DFT results

At the r2SCAN level, CaSrN (space group P2/m, No. 10) shows a ΔH_f of -0.80 eV per atom. According to PBE+D4, ordered Al0.5Ga0.5Sb (space group P-4m2, No. 115) has a Debye temperature derived from elastic moduli of 267.3 K. At the LDA level, the (11-20) surface of PdSe (space group P63/mmc) (3.8 Å film) shows a WF of 4.90 eV. At the PET-OMat-S (machine-learned potential) level, zinc on the lithium site in ordered Na0.5Li0.5NbO3 (space group R3, No. 146) (1 out of 4) shows a substitution energy E_sub of 2.07 eV. According to HSE06@PBE, beta-yttrium pyrosilicate(110) (space group C2/m, No. 12) (d_slab = 5.4 Å) has a valence band maximum below the vacuum level of 7.43 eV. At the LDA level, a neutral W vacancy in WMoSTe3 (space group P-3m1) (36-atom cell) shows a calculated occupied-unoccupied gap of 0.000 eV. At the PBEsol level, a neutral As vacancy (site 2 of 2) in Al4PAs2Sb (space group R3m) (32-atom cell) shows a mean outward relaxation of the nearest neighbours around the defect of -0.403 Å and a greatest distance moved by any host atom of 1.181 Å. At the r2SCAN level, phosphorus on the sulfur site in a sheet of ZrSSe (1 out of 12) shows an a-axis length of 3.737 Å, a geometric thickness (center to center of the outermost atoms) of 3.110 Å, an avg. dopant–NN distance (3 neighbors) of 2.537 Å and a relative change in area per atom of -0.661 %. At the PBEsol level, PbSn3Se3S (space group P4/mmm, No. 123) shows a Hill shear modulus of 30.60 GPa, a VRH-averaged elastic modulus E of 78.08 GPa, a highest Γ-point phonon frequency of the simulation cell of 126.4 cm^-1, a Poisson's ratio (Voigt–Reuss–Hill average) of 0.276, a polycrystalline longitudinal sound velocity of 3.869 km s⁻¹ and a S-wave velocity of the polycrystalline material of 2.152 km s⁻¹. According to PET-OMAD-S (machine-learned potential), gallium on the silicon site in ZnAg2SiO4 (space group Pc, No. 7) (1 out of 4) has a substitution energy E_sub of 4.27 eV. At the PBEsol level, an isolated sheet of ferrous bromide (FeBr2) shows an a-axis length of 3.634 Å and a geometric thickness (center to center of the outermost atoms) of 2.997 Å. According to r2SCAN, Ag2InSb (space group Pmm2, No. 25) has a ΔH_f of 0.12 eV per atom. According to LDA, indium on the magnesium site in ordered Mg0.5Zn0.5O (space group P3m1, No. 156) (-1.5% biaxial strain in the (0001) plane, 1/9 doping) (remark: doubtful: it includes the strain energy of another functional's geometry) has a substitution energy E_sub of 3.80 eV. At the PBEsol level, Al substituting for Ge (site 3 of 4) in Ge4Si3C3 (space group Cm) (1 in 12) shows an a-axis length of 5.804 Å, a unit-cell edge length b of 3.351 Å, a unit-cell edge length c of 15.25 Å, an avg. dopant–NN distance (4 neighbors) of 2.067 Å and a volume change per atom of 0.099 %. At the r2SCAN+D3(BJ)-ATM level, a neutral Ge-on-Ga antisite (site 1 of 2) in MgGa2GeN4 (space group I-4) (40-atom cell, from the pure elements) shows a ΔE_f of 2.52 eV. At the PBEsol level, Ca6SnGeO2 (space group Fm-3m) shows a bulk modulus K of 62 GPa.